First-principles data

* Zr3VB4 (Pm): PBE mean bond length between the Zr site and its 7 nearest neighbours 2.559 angstrom